DFT results

Crystal & Symmetry & Functional & Result \\
\hline
MgZrSb & I4/mmm & r²SCAN & optical absorption per unit volume of a small spherical particle in water between 400 and 700 nm 13 μm²/μm³; optical absorption per unit volume of a small spherical particle in water between 700 and 1350 nm 8.4 μm²/μm³ \\
ScTiRu2 & P4/mmm & r²SCAN & spectral reflectance R(λ) at 450 nm 56 %; spectral reflectance R(λ) at 550 nm 57 %; spectral reflectance R(λ) at 633 nm 56 %; spectral reflectance R(λ) at 650 nm 56 % \\